{"compound": "elementary step CH3C(O)O* + * → CH2C(O)O* + H* on Mo(110)", "method": "rev-vdW-DF2", "length of the breaking C-H bond in the transition state [angstrom]": 1.49, "ν‡ (magnitude of the imaginary frequency, fixed slab) [cm^-1]": 1014, "q_ads(TS), net Bader charge [e]": -1.41, "ZPVE correction to the forward barrier height [eV]": -0.16}
{"compound": "the reaction CH3CH2CHC* → CH3CHCHC* + H* on Si-terminated Mo3Si(110)", "method": "rev-vdW-DF2", "length of the breaking C-H bond in the transition state [angstrom]": 1.64, "ν‡ (magnitude of the imaginary frequency, fixed slab) [cm^-1]": 964, "q_ads(TS), net Bader charge [e]": -1.38, "ZPVE correction to the forward barrier height [eV]": -0.16}
{"compound": "CH2NH(ads) → CHNH(ads) + H(ads) on CoSi2(110) with mixed Co/Si termination", "method": "rev-vdW-DF2", "length of the breaking C-H bond in the transition state [angstrom]": 1.55, "ν‡ (magnitude of the imaginary frequency, fixed slab) [cm^-1]": 682, "q_ads(TS), net Bader charge [e]": -1.23, "ZPVE correction to the forward barrier height [eV]": -0.16}
{"compound": "reaction Ru(C2H5)Cp(CO)2* → Ru(cyclo[CCHCHCHCH])(C2H5)(CO)2* + H* on Ru(0001) precovered with 7.5 H per nm²", "system": "lateral cell area: 1.59 nm²", "method": "rev-vdW-DF2", "length of the breaking C-H bond in the transition state [angstrom]": 1.48, "ν‡ (magnitude of the imaginary frequency, fixed slab) [cm^-1]": 830, "q_ads(TS), net Bader charge [e]": -1.00, "ZPVE correction to the forward barrier height [eV]": -0.18}
{"compound": "C2H4(ads) → CH2CH(ads) + H(ads) on Ir(111) at a CH precoverage of 7.8 nm⁻²", "system": "lateral cell area: 1.03 nm²", "method": "rev-vdW-DF2", "length of the breaking C-H bond in the transition state [angstrom]": 1.53, "ν‡ (magnitude of the imaginary frequency, fixed slab) [cm^-1]": 669, "q_ads(TS), net Bader charge [e]": -0.21, "ZPVE correction to the forward barrier height [eV]": -0.13}
{"compound": "reaction Rh(acac)(CO)2* → Rh(CH3C(O)CHC(CH2)O)(CO)2* + H* on Rh(111) precovered with 1.3 acac per nm²", "system": "1.57 nm² cell, acac: acetylacetonate", "method": "rev-vdW-DF2", "length of the breaking C-H bond in the transition state [angstrom]": 1.48, "ν‡ (magnitude of the imaginary frequency, fixed slab) [cm^-1]": 943, "q_ads(TS), net Bader charge [e]": -0.54, "ZPVE correction to the forward barrier height [eV]": -0.14}
{"compound": "reaction Ti(N(CH3)2)4* → Ti(CH3NCH2)(N(CH3)2)3* + H* on Si-terminated TiSi(210) (axes b < c < a)", "method": "rev-vdW-DF2", "length of the breaking C-H bond in the transition state [angstrom]": 1.72, "ν‡ (magnitude of the imaginary frequency, fixed slab) [cm^-1]": 774, "q_ads(TS), net Bader charge [e]": -0.49, "ZPVE correction to the forward barrier height [eV]": -0.16}
{"compound": "the reaction cyclo[CH(CH2CH3)CH2CH2CH2CH2]* → cyclo[C(CH2CH3)CH2CH2CH2CH2]* + H* on Al/Co-terminated CoAl(110)", "method": "rev-vdW-DF2", "length of the breaking C-H bond in the transition state [angstrom]": 1.67, "ν‡ (magnitude of the imaginary frequency, fixed slab) [cm^-1]": 921, "q_ads(TS), net Bader charge [e]": -0.31, "ZPVE correction to the forward barrier height [eV]": -0.17}
{"compound": "CHNH2_ads → CNH2_ads + H_ads on aluminum-terminated Al3Ta(110)", "method": "rev-vdW-DF2", "length of the breaking C-H bond in the transition state [angstrom]": 1.50, "ν‡ (magnitude of the imaginary frequency, fixed slab) [cm^-1]": 200, "q_ads(TS), net Bader charge [e]": -1.36, "ZPVE correction to the forward barrier height [eV]": -0.18}
{"compound": "the reaction CH2CHCH2* → CH2CCH2* + H* on Si-terminated NiSi2(111)", "method": "rev-vdW-DF2", "length of the breaking C-H bond in the transition state [angstrom]": 1.73, "ν‡ (magnitude of the imaginary frequency, fixed slab) [cm^-1]": 815, "q_ads(TS), net Bader charge [e]": -1.68, "ZPVE correction to the forward barrier height [eV]": -0.17}
{"compound": "elementary step CH3C* + * → CH2C* + H* on Pt(111)", "method": "rev-vdW-DF2", "length of the breaking C-H bond in the transition state [angstrom]": 1.64, "ν‡ (magnitude of the imaginary frequency, fixed slab) [cm^-1]": 742, "q_ads(TS), net Bader charge [e]": 0.00, "ZPVE correction to the forward barrier height [eV]": -0.13}
{"compound": "the reaction Ni(dmap)* → Ni(CH3N(CH3)CH2C(CH3)O)* + H* on Ni/Si-terminated NiSi(111)", "system": "dmap: 1-dimethylamino-2-propoxide", "method": "rev-vdW-DF2", "remark": "the barrier may be too low, as DFT didn't follow the whole path", "length of the breaking C-H bond in the transition state [angstrom]": 1.95, "ν‡ (magnitude of the imaginary frequency, fixed slab) [cm^-1]": 356, "q_ads(TS), net Bader charge [e]": -1.05, "ZPVE correction to the forward barrier height [eV]": -0.19}
{"compound": "elementary step CCH2CH2CH(O)CHC* + * → CCHCH2CH(O)CHC* + H* on W(110)", "method": "rev-vdW-DF2", "length of the breaking C-H bond in the transition state [angstrom]": 1.60, "ν‡ (magnitude of the imaginary frequency, fixed slab) [cm^-1]": 937, "q_ads(TS), net Bader charge [e]": -2.75, "ZPVE correction to the forward barrier height [eV]": -0.13}
{"compound": "C2H4(ads) → CH2CH(ads) + H(ads) on NiAl(110) with mixed Al/Ni termination", "method": "rev-vdW-DF2", "length of the breaking C-H bond in the transition state [angstrom]": 1.80, "ν‡ (magnitude of the imaginary frequency, fixed slab) [cm^-1]": 706, "q_ads(TS), net Bader charge [e]": -0.77, "ZPVE correction to the forward barrier height [eV]": -0.18}
{"compound": "the reaction CHC(C)NH2* → CC(C)NH2* + H* on Co(0001)", "method": "rev-vdW-DF2", "length of the breaking C-H bond in the transition state [angstrom]": 1.70, "ν‡ (magnitude of the imaginary frequency, fixed slab) [cm^-1]": 756, "q_ads(TS), net Bader charge [e]": -0.91, "ZPVE correction to the forward barrier height [eV]": -0.14}
{"compound": "elementary step CH2C(C)C* + * → CHC(C)C* + H* on Ni(111)", "method": "rev-vdW-DF2", "length of the breaking C-H bond in the transition state [angstrom]": 1.80, "ν‡ (magnitude of the imaginary frequency, fixed slab) [cm^-1]": 822, "q_ads(TS), net Bader charge [e]": -1.08, "ZPVE correction to the forward barrier height [eV]": -0.17}
{"compound": "the reaction CHCHC* → CHCC* + H* on Al-terminated Al3Ti(110)", "method": "rev-vdW-DF2", "remark": "the surface itself rearranges; the saddle is mainly another motion than the bond's breaking", "length of the breaking C-H bond in the transition state [angstrom]": 1.15, "ν‡ (magnitude of the imaginary frequency, fixed slab) [cm^-1]": 552, "q_ads(TS), net Bader charge [e]": -2.93, "ZPVE correction to the forward barrier height [eV]": -0.08}
{"compound": "H loss from cyclic CH2CH2CH2CHCH* to cyclic CH2CH2CHCHCH* and adsorbed H on Si-terminated Mo5Si3(110)", "method": "rev-vdW-DF2", "length of the breaking C-H bond in the transition state [angstrom]": 1.54, "ν‡ (magnitude of the imaginary frequency, fixed slab) [cm^-1]": 915, "q_ads(TS), net Bader charge [e]": -1.47, "ZPVE correction to the forward barrier height [eV]": -0.16}
{"compound": "the reaction cyclo[CH2CH2CH2CH2CH2]* → cyclo[CH2CH2CH2CH2CH]* + H* on Si-terminated NbSi2(10-12)", "method": "rev-vdW-DF2", "length of the breaking C-H bond in the transition state [angstrom]": 1.85, "ν‡ (magnitude of the imaginary frequency, fixed slab) [cm^-1]": 260, "q_ads(TS), net Bader charge [e]": -0.68, "ZPVE correction to the forward barrier height [eV]": -0.15}
{"compound": "scission of CH2* into CH* and H* on γ-TiAl(110) terminated by Al", "method": "rev-vdW-DF2", "length of the breaking C-H bond in the transition state [angstrom]": 1.66, "ν‡ (magnitude of the imaginary frequency, fixed slab) [cm^-1]": 968, "q_ads(TS), net Bader charge [e]": -2.03, "ZPVE correction to the forward barrier height [eV]": -0.13}
{"compound": "N(CH3)2 + O → CH3NCH2 + OH reaction with all species adsorbed on Cu(111)", "method": "rev-vdW-DF2", "length of the breaking C-H bond in the transition state [angstrom]": 1.27, "H-O separation at the saddle point for the nascent bond [angstrom]": 1.36, "ν‡ (magnitude of the imaginary frequency, fixed slab) [cm^-1]": 1134, "q_ads(TS), net Bader charge [e]": -0.95, "ZPVE correction to the forward barrier height [eV]": -0.14}
{"compound": "CH2CHCHCCCH2(ads) → CH2CCCHCHCH(ads) + H(ads) on IrAl(110) with mixed Al/Ir termination", "method": "rev-vdW-DF2", "length of the breaking C-H bond in the transition state [angstrom]": 1.48, "ν‡ (magnitude of the imaginary frequency, fixed slab) [cm^-1]": 672, "q_ads(TS), net Bader charge [e]": -1.05, "ZPVE correction to the forward barrier height [eV]": -0.15}
{"compound": "Ti(CH3)(a) → Ti(CH2)(a) + H(a) on the Si-terminated (111) face of TiSi2, Strukturbericht C54", "method": "rev-vdW-DF2", "remark": "the barrier may be too low, as DFT didn't follow the whole path", "length of the breaking C-H bond in the transition state [angstrom]": 1.59, "ν‡ (magnitude of the imaginary frequency, fixed slab) [cm^-1]": 1106, "q_ads(TS), net Bader charge [e]": 0.13, "ZPVE correction to the forward barrier height [eV]": -0.09}
{"compound": "splitting of chemisorbed C2H2 into adsorbed CHC and a hydrogen adatom on Si-terminated WSi2(112) with the tetragonal structure", "method": "rev-vdW-DF2", "length of the breaking C-H bond in the transition state [angstrom]": 1.74, "ν‡ (magnitude of the imaginary frequency, fixed slab) [cm^-1]": 917, "q_ads(TS), net Bader charge [e]": -2.29, "ZPVE correction to the forward barrier height [eV]": -0.15}